Simulation summary

cubic copper nitride, N monovacancy; r²SCAN with HSE06 band edges; transition level above valence band (+1/0) 0.85 eV; transition level below conduction band (+1/0) 0.02 eV
ferroelectric orthorhombic hafnium oxide, Mg–Al complex (Mg_{Hf}–Al_{Hf}); r2SCAN meta-GGA (remark: the host may rearrange around Al_Hf–Mg_Hf(-1)); transition level above valence band (-1/-3) 0.92 eV
NbSe2Cl2 (P-1), interstitial H; HSE06 hybrid DFT; transition level above valence band (+1/0) 0.48 eV; transition level below conduction band (+1/0) 1.39 eV; transition level above valence band (0/-1) 0.83 eV; transition level below conduction band (0/-1) 1.04 eV
zinc blende ZnS (F-43m), Si incorporated on the S sublattice; r²SCAN with HSE06 band edges; transition level above valence band (-1/-2) 2.64 eV; transition level below conduction band (-1/-2) 0.73 eV
Mg2Pt3O8 (C2/m), Dy incorporated on the Pt sublattice, Wyck. 4h, x/a = 0, y/b = 0.25, z/c = 0.5; DD-RSH-CAM (remark: further charges may be stable; 4f levels left out); transition level above valence band (0/-1) 0.95 eV; transition level below conduction band (0/-1) 3.18 eV
MgCd2ZnTe4 (I-4), Al incorporated on the Mg sublattice; DD-RSH-CAM; transition level above valence band (+1/0) 2.60 eV; transition level below conduction band (+1/0) 0.02 eV; transition level above valence band (0/-1) 2.61 eV; transition level below conduction band (0/-1) 0.01 eV
Ba2In5P5 (Pnma), Se incorporated on the P sublattice, on the 4c site with fractional coordinates (0.38, 0.25, 0.51); r²SCAN+rVV10 with HSE06 band edges; transition level above valence band (+1/0) 0.84 eV; transition level below conduction band (+1/0) 0.02 eV
silicon diselenide (SiSe2) (I4/mcm), F incorporated on the Se sublattice; r²SCAN+rVV10 with HSE06 band edges; transition level above valence band (+1/0) 0.60 eV; transition level below conduction band (+1/0) 1.90 eV; transition level above valence band (0/-1) 1.75 eV; transition level below conduction band (0/-1) 0.75 eV